Simulation summary

We ran DD-PBE0 on HSE06 geometries on Zn on Y's site in cubic Y2O3 [Ia-3] (charge +1, spin 1, on the Y site with 6 O at a mean 2.28 Å, about C2 symmetry, nucleus: Y with 6 O at 2.23 to 2.36 Å, 2.36 Å from the atom with the most spin, mean of 2 alike) (remark: a lower, rearranged state exists; the isotropic part lacks core polarization) and found that its isotropic hyperfine constant a of yttrium-89 is 2.54 MHz and its ⁸⁹Y uniaxial hyperfine constant (A∥ − a_iso)/2 is 0.14 MHz.
When the Y-Zn pair (Y_Al–Zn_Al) in α-alumina [R-3c, rhombohedral] (charge +2, spin 3/2, about C1 symmetry, nucleus: Y with 8 O at 2.07 to 3.02 Å, part of the defect, 3.04 Å from the atom with the most spin) is calculated with DD-PBE0 on HSE06 geometries (remark: the ground state is unsure; the isotropic part lacks core polarization), the isotropic hyperfine constant a of yttrium-89 is -4.83 MHz and the ⁸⁹Y uniaxial hyperfine constant (A∥ − a_iso)/2 is -0.84 MHz.